Simulation summary

- antiperovskite La₃SnN, at: M: a learned potential, harmonic, on a structure that the potential relaxed and DFT didn't frequency of the softest zone-centre optic mode with a machine-learning interatomic potential (negative when imaginary) 92 cm^-1, ω_max(Γ) (MLIP, no LO-TO splitting) 345 cm^-1, lowest phonon frequency at cell-doubling wavevectors from a machine-learning potential (negative if imaginary) 19 cm^-1, largest imaginary phonon frequency from a machine-learning potential (given as negative, 0 if none) 0 cm^-1, phonon ω_max (MLIP) 358 cm^-1, MLIP-predicted mean phonon wavenumber 141 cm^-1
- nickeline (NiAs) (space group P6₃/mmc), element: Ni: a learned potential, harmonic, on a structure that the potential relaxed and DFT didn't frequency of the softest zone-centre optic mode with a machine-learning interatomic potential (negative when imaginary) 135 cm^-1, ω_max(Γ) (MLIP, no LO-TO splitting) 296 cm^-1, lowest phonon frequency at cell-doubling wavevectors from a machine-learning potential (negative if imaginary) 61 cm^-1, largest imaginary phonon frequency from a machine-learning potential (given as negative, 0 if none) 0 cm^-1, phonon ω_max (MLIP) 317 cm^-1, MLIP-predicted mean phonon wavenumber 175 cm^-1
- Sr₂Bi₂O₂Se₃ (space group C2/m): a learned potential, harmonic, on a structure that the potential relaxed and DFT didn't frequency of the softest zone-centre optic mode with a machine-learning interatomic potential (negative when imaginary) 48 cm^-1, ω_max(Γ) (MLIP, no LO-TO splitting) 562 cm^-1, lowest phonon frequency at cell-doubling wavevectors from a machine-learning potential (negative if imaginary) 10 cm^-1, largest imaginary phonon frequency from a machine-learning potential (given as negative, 0 if none) 0 cm^-1, phonon ω_max (MLIP) 570 cm^-1, MLIP-predicted mean phonon wavenumber 169 cm^-1
- Hf₃TiN₂ (space group Amm2): a learned potential, harmonic, on a structure that the potential relaxed and DFT didn't frequency of the softest zone-centre optic mode with a machine-learning interatomic potential (negative when imaginary) 36 cm^-1, ω_max(Γ) (MLIP, no LO-TO splitting) 586 cm^-1, lowest phonon frequency at cell-doubling wavevectors from a machine-learning potential (negative if imaginary) 72 cm^-1, largest imaginary phonon frequency from a machine-learning potential (given as negative, 0 if none) 0 cm^-1, phonon ω_max (MLIP) 586 cm^-1, MLIP-predicted mean phonon wavenumber 287 cm^-1
- Zr2TlC (space group P63/mmc): a learned potential, harmonic, on a structure that the potential relaxed and DFT didn't frequency of the softest zone-centre optic mode with a machine-learning interatomic potential (negative when imaginary) 50 cm^-1, ω_max(Γ) (MLIP, no LO-TO splitting) 593 cm^-1, lowest phonon frequency at cell-doubling wavevectors from a machine-learning potential (negative if imaginary) 31 cm^-1, largest imaginary phonon frequency from a machine-learning potential (given as negative, 0 if none) 0 cm^-1, phonon ω_max (MLIP) 600 cm^-1, MLIP-predicted mean phonon wavenumber 258 cm^-1
- C₂F₆ (space group C2/m): a learned potential, harmonic, on a structure that the potential relaxed and DFT didn't frequency of the softest zone-centre optic mode with a machine-learning interatomic potential (negative when imaginary) 25 cm^-1, ω_max(Γ) (MLIP, no LO-TO splitting) 1448 cm^-1, lowest phonon frequency at cell-doubling wavevectors from a machine-learning potential (negative if imaginary) 9 cm^-1, largest imaginary phonon frequency from a machine-learning potential (given as negative, 0 if none) 0 cm^-1, phonon ω_max (MLIP) 1449 cm^-1, MLIP-predicted mean phonon wavenumber 558 cm^-1
- CuGe₂As₃ (space group Cc): a learned potential, harmonic, on a structure that the potential relaxed and DFT didn't frequency of the softest zone-centre optic mode with a machine-learning interatomic potential (negative when imaginary) 55 cm^-1, ω_max(Γ) (MLIP, no LO-TO splitting) 292 cm^-1, lowest phonon frequency at cell-doubling wavevectors from a machine-learning potential (negative if imaginary) 46 cm^-1, largest imaginary phonon frequency from a machine-learning potential (given as negative, 0 if none) 0 cm^-1, phonon ω_max (MLIP) 296 cm^-1, MLIP-predicted mean phonon wavenumber 181 cm^-1
- SrGd₂O₄ (space group Pnma): a learned potential, harmonic, on a structure that the potential relaxed and DFT didn't frequency of the softest zone-centre optic mode with a machine-learning interatomic potential (negative when imaginary) 56 cm^-1, ω_max(Γ) (MLIP, no LO-TO splitting) 580 cm^-1, lowest phonon frequency at cell-doubling wavevectors from a machine-learning potential (negative if imaginary) 35 cm^-1, largest imaginary phonon frequency from a machine-learning potential (given as negative, 0 if none) 0 cm^-1, phonon ω_max (MLIP) 585 cm^-1, MLIP-predicted mean phonon wavenumber 265 cm^-1
- TiSb2 (space group I4/mcm): a learned potential, harmonic, on a structure that the potential relaxed and DFT didn't frequency of the softest zone-centre optic mode with a machine-learning interatomic potential (negative when imaginary) 86 cm^-1, ω_max(Γ) (MLIP, no LO-TO splitting) 296 cm^-1, lowest phonon frequency at cell-doubling wavevectors from a machine-learning potential (negative if imaginary) 74 cm^-1, largest imaginary phonon frequency from a machine-learning potential (given as negative, 0 if none) 0 cm^-1, phonon ω_max (MLIP) 296 cm^-1, MLIP-predicted mean phonon wavenumber 159 cm^-1
- ScHf2N3 (space group P-3m1), element: Hf: a learned potential, harmonic, on a structure that the potential relaxed and DFT didn't frequency of the softest zone-centre optic mode with a machine-learning interatomic potential (negative when imaginary) 115 cm^-1, ω_max(Γ) (MLIP, no LO-TO splitting) 555 cm^-1, lowest phonon frequency at cell-doubling wavevectors from a machine-learning potential (negative if imaginary) 72 cm^-1, largest imaginary phonon frequency from a machine-learning potential (given as negative, 0 if none) 0 cm^-1, phonon ω_max (MLIP) 574 cm^-1, MLIP-predicted mean phonon wavenumber 352 cm^-1
- GdZnSi (space group P6̄m2): a learned potential, harmonic, on a structure that the potential relaxed and DFT didn't frequency of the softest zone-centre optic mode with a machine-learning interatomic potential (negative when imaginary) 112 cm^-1, ω_max(Γ) (MLIP, no LO-TO splitting) 361 cm^-1, lowest phonon frequency at cell-doubling wavevectors from a machine-learning potential (negative if imaginary) 60 cm^-1, largest imaginary phonon frequency from a machine-learning potential (given as negative, 0 if none) 0 cm^-1, phonon ω_max (MLIP) 381 cm^-1, MLIP-predicted mean phonon wavenumber 180 cm^-1
- Y₂BC₂ (space group I4/mmm): a learned potential, harmonic, on a structure that the potential relaxed and DFT didn't frequency of the softest zone-centre optic mode with a machine-learning interatomic potential (negative when imaginary) 144 cm^-1, ω_max(Γ) (MLIP, no LO-TO splitting) 1267 cm^-1, lowest phonon frequency at cell-doubling wavevectors from a machine-learning potential (negative if imaginary) 32 cm^-1, largest imaginary phonon frequency from a machine-learning potential (given as negative, 0 if none) 0 cm^-1, phonon ω_max (MLIP) 1285 cm^-1, MLIP-predicted mean phonon wavenumber 404 cm^-1
- Ti₃WMo₂B₄ (space group Amm2), element: B: a learned potential, harmonic, on a structure that the potential relaxed and DFT didn't frequency of the softest zone-centre optic mode with a machine-learning interatomic potential (negative when imaginary) 179 cm^-1, ω_max(Γ) (MLIP, no LO-TO splitting) 684 cm^-1, lowest phonon frequency at cell-doubling wavevectors from a machine-learning potential (negative if imaginary) 107 cm^-1, largest imaginary phonon frequency from a machine-learning potential (given as negative, 0 if none) 0 cm^-1, phonon ω_max (MLIP) 684 cm^-1, MLIP-predicted mean phonon wavenumber 372 cm^-1
- BaMn₂O₄ (space group P2₁/m): a learned potential, harmonic, on a structure that the potential relaxed and DFT didn't frequency of the softest zone-centre optic mode with a machine-learning interatomic potential (negative when imaginary) 76 cm^-1, ω_max(Γ) (MLIP, no LO-TO splitting) 644 cm^-1, lowest phonon frequency at cell-doubling wavevectors from a machine-learning potential (negative if imaginary) 43 cm^-1, largest imaginary phonon frequency from a machine-learning potential (given as negative, 0 if none) 0 cm^-1, phonon ω_max (MLIP) 699 cm^-1, MLIP-predicted mean phonon wavenumber 332 cm^-1
- SrPt₂As₂ (space group P4/nmm), element: Sr: a learned potential, harmonic, on a structure that the potential relaxed and DFT didn't frequency of the softest zone-centre optic mode with a machine-learning interatomic potential (negative when imaginary) -50 cm^-1, ω_max(Γ) (MLIP, no LO-TO splitting) 226 cm^-1, lowest phonon frequency at cell-doubling wavevectors from a machine-learning potential (negative if imaginary) -50 cm^-1, largest imaginary phonon frequency from a machine-learning potential (given as negative, 0 if none) -52 cm^-1, phonon ω_max (MLIP) 248 cm^-1
- ZnN₂H₄Te (space group P2₁), element: N: a learned potential, harmonic, on a structure that the potential relaxed and DFT didn't frequency of the softest zone-centre optic mode with a machine-learning interatomic potential (negative when imaginary) 42 cm^-1, ω_max(Γ) (MLIP, no LO-TO splitting) 3468 cm^-1, lowest phonon frequency at cell-doubling wavevectors from a machine-learning potential (negative if imaginary) 1 cm^-1, phonon ω_max (MLIP) 3472 cm^-1